Calculated properties

Compound, Space group, Functional, Result
MnNiAl2, P4/mmm, DFT-r2SCAN, DOS at the Fermi level 0.48 per eV per atom
Cr2 S6 Sn1 Tl2, "P-31m, #162", DFT-r2SCAN, ab-plane effective electron mass 0.54 m₀; me* along c 0.45 m₀
Li2Pb3Cl8, C2/m, r²SCAN+rVV10 shifted to the HSE06 gap, energy at which direct absorption first reaches 1 per micrometre 4.65 eV; theoretical offset of the absorption onset above the band gap 0.32 eV; energy at which direct absorption first reaches 10 per micrometre 5.11 eV; direct optical absorption coefficient α at λ = 589 nm 0.00 per μm; limiting efficiency of a 0.5-micrometre-thick solar cell based on the direct absorption spectrum 0.0 %
C22H20N2O3, "P1, #1", r²SCAN+rVV10, valence-band separation Ev1 − Ev2 0.99 eV
As4 Hf1 La3, "Cmmm, #65", r²SCAN+rVV10, compression modulus 85 GPa
Ba2Ag5In5, Amm2, DFT-r2SCAN, product of resistivity and electron mean free path along the least favourable axis 32.1 ×10⁻¹⁶ Ω m²
Ge1 Nb3, "I-4, #82", DFT-r2SCAN, product of resistivity and electron mean free path along the least favourable axis 53.7 ×10⁻¹⁶ Ω m²
Ba1 Cl4 Sr1, "R-3m, #166", r²SCAN+rVV10, Ba 5p orbital occupancy per atom 6.0; normalized first moment of the occupied Ba 5p projected density of states about the VBM -10.37 eV; Cl 3p orbital occupancy per atom 5.8; normalized first moment of the occupied Cl 3p projected density of states about the VBM -1.17 eV
Tl2Ag2US4, C2/m, r²SCAN shifted to the HSE06 gap, refractive index in the long-wavelength limit 2.64; high-frequency dielectric constant ε∞ 6.96; index of refraction n for 589 nm light 2.90; long-wavelength refractive-index anisotropy 0.129; birefringence value (Δn) at λ = 589 nm 0.212; energy at which direct absorption first reaches 1 per micrometre 2.15 eV
alpha-Hg2MoO4, "C2/c, #15", r²SCAN+rVV10, pressure coefficient of the band gap dE_g/dP -98.6 meV/GPa; theoretical band gap volume deformation potential 5.21 eV; theoretical volume deformation potential of the minimum direct band gap 5.87 eV; bulk modulus under hydrostatic loading 52.8 GPa
TaRhB3, Cmcm, DFT-r2SCAN, "ħω_p (intraband, unscreened) 4.47 eV; smallest eigenvalue of the unscreened plasma frequency tensor 3.72 eV; lowest volume plasmon energy Ep 23.02 eV; percentage of solar radiation absorbed by an opaque slab 42 %; visible transmittance T_vis at a film thickness of 10 nm 18 %; spectral width of the hyperbolic regime 0.00 eV"
Fe8 Ti1 W3, "P3m1, #156", DFT-r2SCAN, titanium site moment -0.40 Bohr magnetons